[r²SCAN] CaCo2Si2 (space group I4/mmm): ρ(300 K) for 8 nm × 8 nm wire from r2SCAN = 21.3 μΩ·cm
[r²SCAN] ScHfC2 (space group R-3m): ρ(300 K) for 8 nm × 8 nm wire from r2SCAN = 19.7 μΩ·cm
[r²SCAN] V6IrGa (space group Pm-3): ρ(300 K) for 8 nm × 8 nm wire from r2SCAN = 92.6 μΩ·cm
[r²SCAN] SrIrGe3 (space group I4mm): ρ(300 K) for 8 nm × 8 nm wire from r2SCAN = 34.6 μΩ·cm
[r²SCAN] hexagonal Pd2Ge (space group P-62m): ρ(300 K) for 8 nm × 8 nm wire from r2SCAN = 29.6 μΩ·cm
[r²SCAN] Li3Ca4RhN4 (space group Cmmm): ρ(300 K) for 8 nm × 8 nm wire from r2SCAN = 5.4 μΩ·cm
[r²SCAN] BaPdSb (space group P63/mmc): ρ(300 K) for 8 nm × 8 nm wire from r2SCAN = 35.0 μΩ·cm
[r²SCAN] LiCu2Si (space group Fm-3m): ρ(300 K) for 8 nm × 8 nm wire from r2SCAN = 16.0 μΩ·cm